Simulation summary

We ran HISS on N-decorated O vacancy near the interface of amorphous SiO$_2$ on amorphous InGaZnO$_4$ (interface model 2) (2.3 Å from interface 1 on the amorphous InGaZnO$_4$ side) (remark: one site in one model; the defect moves or rebonds away from this site; an unsure charge correction; a lower structure may be missing; includes a wider rearrangement of the stack; not checked against measurements) and found that its passivation energy with respect to molecular N$_2$ for E$_F$ at midgap of amorphous InGaZnO$_4$ (exothermic < 0) is 3.64 eV and its E$_{reaction}$ (passivation by NH$_3$, −3/2 H$_2$) at E$_F$ = E$_{midgap}$ of a-InGaZnO$_4$, negative for exothermic is 4.87 eV. We ran hybrid DFT (HSE06) on an O vacancy with added N near the interface of amorphous HfO2 on amorphous InGa3Zn2O8 (0.7 Å into the amorphous InGa3Zn2O8 from interface 1) (remark: one site in one model; a nearby site is lower; a lower state of another sort isn't counted; a lower structure may be missing; includes a wider rearrangement of the stack; not checked against measurements) and found that its passivation energy with respect to molecular N$_2$ for E$_F$ at midgap of amorphous InGa$_3$Zn$_2$O$_8$ (exothermic < 0) is 0.09 eV and its E$_{reaction}$ (passivation by NH$_3$, −3/2 H$_2$) at E$_F$ = E$_{midgap}$ of a-InGa$_3$Zn$_2$O$_8$, negative for exothermic is 1.21 eV. When a near-interface O vacancy with N incorporated in an amorphous Al$_2$O$_3$/bixbyite In$_2$O$_3$(001) stack (1.9 Å from interface 1 on the amorphous Al$_2$O$_3$ side) is calculated with HISS (remark: one site in one model; includes a wider rearrangement of the stack; a lower structure may be missing; not checked against measurements), the ΔE$_r$ (exothermic if negative) for passivation with N$_2$ molecules as the atom source or sink, at ε$_F$ = midgap of In$_2$O$_3$ (bixbyite) is 3.96 eV and the passivation reaction energy (negative if exothermic) from NH3, releasing 3/2 H2 (Fermi level at mid-gap of bixbyite In2O3) is 5.18 eV. When V_O–N complex near the a-Al$_2$O$_3$/a-InGa$_3$Zn$_2$O$_8$ interface (0.7 Å from interface 1 on the amorphous Al$_2$O$_3$ side) is calculated with DFT (r2SCAN) (remark: one site in one model; a lower structure may be missing; includes a wider rearrangement of the stack; not checked against measurements), the passivation energy with respect to molecular N$_2$ for E$_F$ at midgap of amorphous InGa$_3$Zn$_2$O$_8$ (exothermic < 0) is 2.79 eV and the E$_{reaction}$ (passivation by NH$_3$, −3/2 H$_2$) at E$_F$ = E$_{midgap}$ of a-InGa$_3$Zn$_2$O$_8$, negative for exothermic is 3.78 eV. When an O vacancy with added N near the interface of amorphous HfO2 on amorphous InGaZn4O7 (1.0 Å into the amorphous HfO2 from interface 1) is calculated with DFT (r2SCAN) (remark: one site in one model; the defect moves or rebonds away from this site; a lower structure may be missing; includes a wider rearrangement of the stack; not checked against measurements), the passivation energy with respect to molecular N$_2$ for E$_F$ at midgap of amorphous InGaZn$_4$O$_7$ (exothermic < 0) is 3.16 eV and the E$_{reaction}$ (passivation by NH$_3$, −3/2 H$_2$) at E$_F$ = E$_{midgap}$ of a-InGaZn$_4$O$_7$, negative for exothermic is 4.15 eV.